Task: estimate the harmonic free energies on optB88-vdW//rev-vdW-DF2 result for an adlayer of atomic Zn on Co(0001) (0.85 nm² cell) (remark: not checked against measurements; rough, and ignores reactions).
Answer: equilibrium coverage (400 °C, under 10 Pa of Zn) 14.1 per nm²

Q: What does harmonic free energies on RPBE//rev-vdW-DF2 give for an adlayer of atomic O on Si-terminated HfSi(210) (axes b < c < a) (1.07 nm² cell) (remark: not checked against measurements; rough, and ignores reactions; a lower bound, as no denser layer was counted)?
A: The equilibrium coverage (200 °C, under 10 Pa of O2) is 15.0 per nm², the equilibrium coverage (300 °C, under 10 Pa of O2) is 15.0 per nm² and the equilibrium coverage (400 °C, under 10 Pa of O2) is 15.0 per nm².

Q: What does harmonic free energies on optB88-vdW//rev-vdW-DF2 give for an atomic N adlayer on the Ni/Si-terminated NiSi(010) surface (b < a < c) (surface cell area 1.16 nm²) (remark: not checked against measurements; rough, and ignores reactions; a lower bound, as no denser layer was counted)?
A: The equilibrium coverage (200 °C, under 10 Pa of N2) is 6.9 per nm², the equilibrium coverage (300 °C, under 10 Pa of N2) is 6.9 per nm² and the equilibrium coverage (400 °C, under 10 Pa of N2) is 6.9 per nm².

Task: estimate the harmonic free energies on r2SCAN+rVV10//rev-vdW-DF2 result for a layer of adsorbed Br atoms on Si/Ti-terminated C54 TiSi2(131) (lattice parameters a < b < c) (surface cell area 1.11 nm²) (remark: not checked against measurements; rough, and ignores reactions).
Answer: equilibrium coverage (200 °C, under 10 Pa of Br2) 8.1 per nm², equilibrium coverage (300 °C, under 10 Pa of Br2) 8.1 per nm² and equilibrium coverage (400 °C, under 10 Pa of Br2) 8.1 per nm²

Q: What does harmonic free energies on rev-vdW-DF2 give for fluorine adatom layer on the Ti5Si3(0001) surface exposing both silicon and titanium (surface cell area 1.44 nm²) (remark: not checked against measurements; rough, and ignores reactions; a lower bound, as no denser layer was counted)?
A: The equilibrium coverage (200 °C, under 10 Pa of F2) is 18.1 per nm², the equilibrium coverage (300 °C, under 10 Pa of F2) is 18.1 per nm² and the equilibrium coverage (400 °C, under 10 Pa of F2) is 18.1 per nm².

Task: estimate the harmonic free energies on rev-vdW-DF2 result for an adlayer of NH3 on Ir(111) (1.03 nm² cell) (remark: rough, and ignores reactions).
Answer: equilibrium coverage (200 °C, under 10 Pa of NH3) 1.0 per nm², equilibrium coverage (300 °C, under 10 Pa of NH3) 0.0 per nm² and equilibrium coverage (400 °C, under 10 Pa of NH3) 0.0 per nm²

Q: What does harmonic free energies on r2SCAN+rVV10//rev-vdW-DF2 give for atomic N adlayer on Al-terminated NiAl(100) (surface cell area 1.0 nm²) (remark: not checked against measurements; rough, and ignores reactions; a lower bound, as no denser layer was counted)?
A: The equilibrium coverage (200 °C, under 10 Pa of N2) is 12.1 per nm², the equilibrium coverage (300 °C, under 10 Pa of N2) is 12.1 per nm² and the equilibrium coverage (400 °C, under 10 Pa of N2) is 12.1 per nm².

Task: estimate the harmonic free energies on RPBE//rev-vdW-DF2 result for a layer of O adatoms on Si-terminated ZrSi2(021) (lattice parameters c < a < b) (surface cell area 0.92 nm²) (remark: not checked against measurements; rough, and ignores reactions; a lower bound, as no denser layer was counted).
Answer: equilibrium coverage (200 °C, under 10 Pa of O2) 17.5 per nm², equilibrium coverage (300 °C, under 10 Pa of O2) 17.5 per nm² and equilibrium coverage (400 °C, under 10 Pa of O2) 17.5 per nm²

Task: estimate the harmonic free energies on r2SCAN+rVV10//rev-vdW-DF2 result for an adlayer of NH3 on Si-terminated IrSi(011) (axes b < a < c) (surface cell area 1.57 nm²) (remark: not checked against measurements; rough, and ignores reactions).
Answer: equilibrium coverage (200 °C, under 10 Pa of NH3) 2.5 per nm², equilibrium coverage (300 °C, under 10 Pa of NH3) 0.6 per nm² and equilibrium coverage (400 °C, under 10 Pa of NH3) 0.0 per nm²

Task: estimate the harmonic free energies on r2SCAN+rVV10//rev-vdW-DF2 result for an adlayer of atomic H on Pt(111) (1.29 nm² cell) (remark: rough, and ignores reactions).
Answer: equilibrium coverage (200 °C, under 10 Pa of H2) 9.3 per nm², equilibrium coverage (300 °C, under 10 Pa of H2) 2.3 per nm² and equilibrium coverage (400 °C, under 10 Pa of H2) 0.0 per nm²

Q: What does harmonic free energies on rev-vdW-DF2 give for a layer of PF3 adsorbed on the molybdenum/silicon-terminated (110) face of tetragonal-phase MoSi2 (surface cell area 1.25 nm²) (remark: not checked against measurements; rough, and ignores reactions; a lower bound, as no denser layer was counted)?
A: The equilibrium coverage (200 °C, under 10 Pa of PF3) is 5.6 per nm².

Task: estimate the harmonic free energies on optB88-vdW//rev-vdW-DF2 result for NH3* on Mo(321) (surface cell area 1.11 nm²) (remark: rough, and ignores reactions).
Answer: equilibrium coverage (200 °C, under 10 Pa of NH3) 0.9 per nm², equilibrium coverage (300 °C, under 10 Pa of NH3) 0.0 per nm² and equilibrium coverage (400 °C, under 10 Pa of NH3) 0.0 per nm²

Q: What does harmonic free energies on r2SCAN+rVV10//rev-vdW-DF2 give for F-covered Cu(111) surface (atomic F adlayer) (surface cell area 0.9 nm²) (remark: rough, and ignores reactions; a lower bound, as no denser layer was counted)?
A: The equilibrium coverage (200 °C, under 10 Pa of F2) is 17.7 per nm², the equilibrium coverage (300 °C, under 10 Pa of F2) is 17.7 per nm² and the equilibrium coverage (400 °C, under 10 Pa of F2) is 17.7 per nm².

Task: estimate the harmonic free energies on RPBE//rev-vdW-DF2 result for an adlayer of atomic Cl on Si-terminated Mo5Si3(110) (1.01 nm² cell) (remark: not checked against measurements; rough, and ignores reactions).
Answer: equilibrium coverage (200 °C, under 10 Pa of Cl2) 7.0 per nm², equilibrium coverage (300 °C, under 10 Pa of Cl2) 7.0 per nm² and equilibrium coverage (400 °C, under 10 Pa of Cl2) 7.0 per nm²

Task: estimate the harmonic free energies on optB88-vdW//rev-vdW-DF2 result for an adlayer of atomic H on Sc/Si-terminated ScSi(010) (axes c < a < b) (1.16 nm² cell) (remark: not checked against measurements; rough, and ignores reactions).
Answer: equilibrium coverage (200 °C, under 10 Pa of H2) 0.0 per nm², equilibrium coverage (300 °C, under 10 Pa of H2) 0.0 per nm² and equilibrium coverage (400 °C, under 10 Pa of H2) 0.0 per nm²

Q: What does harmonic free energies on optB88-vdW//rev-vdW-DF2 give for adsorbed NH3 on the Co/Si-terminated (110) surface of CoSi2 (surface cell area 1.21 nm²) (remark: not checked against measurements; rough, and ignores reactions)?
A: The equilibrium coverage (200 °C, under 10 Pa of NH3) is 0.0 per nm², the equilibrium coverage (300 °C, under 10 Pa of NH3) is 0.0 per nm² and the equilibrium coverage (400 °C, under 10 Pa of NH3) is 0.0 per nm².